First-principles data

- tetragonal Hf5Te4 in I4/m, no. 87, (110)-oriented surface, 7.5 Å film: HSE work function 3.48 eV